Computed values

Pb2HfTiO6 (space group Amm2) by PBEsol+U (remark: doubtful) => mean electron mass 0.33 electron masses
CdSnO$_{3}$ (space group C2/m), (001) in-plane biaxial strain of -2% by PBE => mean electron mass 0.17 electron masses